DFT results

the third transition state in the aqueous cleavage of the Si-Ge bond of SiF3-Ge(GeH3)3 (a cluster model of SiGe) by HF (3 further explicit waters, etchant at 1 mol/L, associative path; at this point: Si-O forms and H transfer) was studied in B3LYP-D4/C-PCM, where its Si-Ge distance (bond to the leaving group) equals 4.211 Å, its magnitude of the imaginary frequency equals 930 cm-1, its Si-O distance (forming bond) equals 2.036 Å and its angle between the forming bond and the bond to the leaving group equals 89 degrees.